Calculated properties

## hydroxylated α-Al$_{2}$O$_{3}$(0001) slab carrying 15.3 bridging OH groups per square nanometer of surface, Al atom (in C3H8AlO2; bonded to 2 O, and to 3 O of the surface) of the adsorbed product of the step O-AlMe(OiPr)* + H2O → O-Al(OH)(OiPr)* + CH4 (earlier: AlMe2(OiPr) monomer binds at O-H and loses Me as CH4), at a coverage of 0.73/nm²
HSE06 ΔSCF on r²SCAN+rVV10 geometries results
remark: its lab check passed, but had no case like this; the product may have lower forms
Al 2p3/2 CLS relative to the substrate component: 0.37 eV